Simulation summary

formula	symmetry	method	remark	formation energy [eV atom⁻¹]
rubidium yttrium thallium sulfide RbY$_{2}$TlS$_{4}$	P-6m2, hexagonal	HSE06	-	-1.88
Zr-Zn compound Zr$_{2}$Zn$_{3}$	P4/mbm, tetragonal	HSE06	doubtful: it includes the strain energy of another functional's geometry	-0.28
Rh-Pt compound Rh$_{2}$Pt	Pnma, orthorhombic	r2SCAN	-	-0.02
Sr-Au-Sn compound SrAu$_{3}$Sn$_{2}$	C2/m, monoclinic	PET-MAD-S 1.6 (machine-learned potential)	-	-0.45
barium copper oxide BaCuO$_{4}$	P-1, triclinic	WC	-	-1.28
bismuth indate (BiInO$_{3}$)	Pna2$_{1}$, orthorhombic	rSCAN	doubtful: it includes the strain energy of another functional's geometry	-1.58
Sn$_{2}$Ge$_{4}$Te$_{3}$S$_{3}$	Pm, monoclinic	PBEsol	-	-0.19
SiGeBi$_{2}$Te$_{6}$	P31m, trigonal	HSE06+D3(BJ)	-	-0.18